DFT results

r²SCAN with half a core hole run on amorphous phase of InGaZnO4 (3 K/ps quench), O atom (neighbours Zn at 1.94 Å (which has 4 O), In at 2.07 Å (6 O), In at 2.10 Å (6 O)), defect-free, melt-quenched sample 3, broadened by 1 eV, energy scale aligned to the experimental peak of ZnO (remark: such values missed their lab check; a learned potential made the glass) finished: X-ray absorption peak energy E_p (O K edge, 5th of 5 peaks) = 547.3 eV